HSE06 run on monoclinic HfO2 (P21/c), interstitial Ru, net spin 2 μB at charge +2 and 1 μB at charge +1 (remark: the spin is unsure) finished: transition level above valence band (+2/+1) = 2.71 eV, transition level below conduction band (+2/+1) = 3.01 eV
HISS run on 4H-silicon carbide, Ti substitutional on Si next to a missing C atom, C_h–Si_k site pair, total magnetization 1 μ_B (q = -1) and 0 μ_B (q = -2) (remark: this method missed its lab check) finished: transition level above valence band (-1/-2) = 2.71 eV, transition level below conduction band (-1/-2) = 0.97 eV
dielectric-dependent range-separated hybrid r2SCAN run on Ge on B's site beside an adatom of H in free-standing monolayer h-BN (remark: such values missed their lab check) finished: transition level above valence band (+1/0) = 0.71 eV, transition level relative to the vacuum level (+1/0) = -7.14 eV, transition level above valence band (0/-1) = 7.02 eV, transition level relative to the vacuum level (0/-1) = -0.82 eV
HSE06 run on Pb-for-Se substitution in a freestanding 2H-phase WSe2 monolayer (remark: such values missed their lab check) finished: transition level above valence band (-1/-2) = 2.34 eV, transition level below conduction band (-1/-2) = -0.27 eV, transition level relative to the vacuum level (-1/-2) = -3.13 eV